formula, theory, volume per atom [Å^3/atom]
stannite InZn2CuSe4, r2SCAN+rVV10, 23.3